Simulation summary

With r2SCAN ΔSCF on r2SCAN+rVV10 geometries, we obtain for a surface O atom (bonded to H and 2 Al, and to Al of the adsorbate; donating 2 H bonds to O; 0.2 Å above the adsorbate-free surface's top heavy atom) beside intact adsorbed Al(NMe2)3 on hydroxyl-covered (0001) face of alpha-Al$_{2}$O$_{3}$ bearing 15.3 bridged OH groups per square nanometre (coverage 0.73 × 10¹⁴ cm⁻²) (remark: its lab check passed, but had no case like this) a core-level O 1s binding energy (from the vacuum level of the adsorbate-free surface, calibrated to one measured line) of 536.30 eV, a core-level O 1s binding-energy shift (relative to the substrate's own line) of 2.06 eV, an initial-state part of the O 1s shift (relative to the substrate's own line) of 1.62 eV and a final-state (screening) part of the O 1s shift (relative to the substrate's own line) of 0.44 eV. With HISS, we obtain for an O vacancy with added 2 H near the interface of amorphous Al2O3 on ZnO(11-20) (0.5 angstroms inside the Al$_{2}$O$_{3}$ (amorphous) from interface 1) (remark: one site in one model; a lower structure may be missing; not checked against measurements) a passivation reaction energy (negative if exothermic) exchanging atoms with H2 molecules (Fermi level at mid-gap of ZnO) of -0.67 eV.